{"compound": "trigonal Al1 As2 In3 P2", "space_group": "P3m1", "method": "r2SCAN", "bulk modulus B [GPa]": 67}
{"compound": "orthorhombic CuCrO4 (copper(II) chromate)", "space_group": "Cmcm", "system": "[100] axis strained by +1.6%, remaining dimensions unchanged", "method": "PBEsol", "spin polarization near the Fermi level [%]": -49.08, "maximum local spin moment [Bohr magnetons]": 0.572, "strain-induced change in total energy [meV atom⁻¹]": 1.371, "uniaxial stress σ (positive in tension) [GPa]": 3.089}
{"compound": "rhombohedral Hg1 La1 S1 Sb1", "space_group": "R-3m", "system": "(0001) in-plane biaxial strain of -1.2%", "method": "r2SCAN", "atomic volume [Å³/atom]": 28.7}
{"compound": "orthorhombic Au1 Gd1 O1 S1", "space_group": "Cmme", "method": "r2SCAN", "atomic volume [Å³/atom]": 18.0}